Computed values

formula; symmetry; system; functional; remark; result
magnesium titanium trioxide (MgTiO₃); P-1, triclinic; (100) surface plane, 10.0 Å thin film; r²SCAN+rVV10; -; electron affinity 1.85 eV
TaNb₂ReS₈; Imm2, orthorhombic; substitutional As on the S site (site 3 of 4), substitution level 1/16; rev-vdW-DF2; -; electronic density of states near the Fermi level (within about 0.4 eV) 0.427 states/eV per atom
Zr₄Bi₃; I-43d, cubic; substitutional Sn on the Bi site, substitution level 1/12; r2SCAN meta-GGA; -; "unit-cell parameter a 8.811 Å; average bond length at the dopant site (8 nearest neighbors) 2.996 Å; volumetric strain based on volume per atom -0.463 %"
Rh₂Ni₂AsP; P4mm, tetragonal; -; r²SCAN-L; -; average volume per atom 12.7 Å3/atom
Be₂SeTe; I-42d, tetragonal; (110) surface plane, 7.6 Å thin film; PBEsol+D3; -; ionization potential (IP) 5.65 eV
ThCr2Si2-type GdIr₂Si₂; -; substitutional Ga on the Si site, substitution level 1/10; PET-OMat-S (machine-learned potential); not the ground state; ΔE_sub 0.79 eV
Ti₃Ni₃Ge₂Si; P-62m, hexagonal; (10-10) surface plane, 10.7 Å thin film; BEEF-vdW; -; WF 3.92 eV
Hf₂Mo₃Si₄; P2₁/c, monoclinic; (010) surface plane, 6.7 Å thin film; r2SCAN meta-GGA; -; WF 3.78 eV
Rb₃KNa₂Bi₂; P3m1, trigonal; substitutional Se on the Bi site (site 1 of 2), substitution level 1/8; r2SCAN meta-GGA; -; ΔE_sub -0.93 eV
Sc₅ZrSb₆; C2/m, monoclinic; (010) surface plane, 12.3 Å thin film; HSE06 hybrid DFT; -; electronic density of states near the Fermi level (within about 0.2 eV) 0.282 states/eV per atom
MgCdS₂; R3m, rhombohedral; -; HISS; -; computed smallest valence-to-conduction band gap at the same k-point 3.256 eV
KTlO2; R-3m; Ga substituting for Tl, 1 in 13; GGA-PBEsol; -; ΔE_sub -2.21 eV